Calculated properties

CuZnV2O7 [C2], (001) surface, ending in Zn over O, from the bulk band edges
functional: HSE
electron affinity: 4.12 eV

Cl18LuNb6 [R-3], (10-11) slab, top layer Cl, then 2 Cl, from the bulk band edges
functional: HSE
electron affinity: 4.99 eV